Computed values

La2CoNi7Zn2 (space group P-6m2); optB88-vdW (remark: doubtful: it includes the strain energy of another functional's geometry); formation energy referenced to the P-6m2 phases of LaNi4Zn and LaCo4Zn: 12.28 meV per atom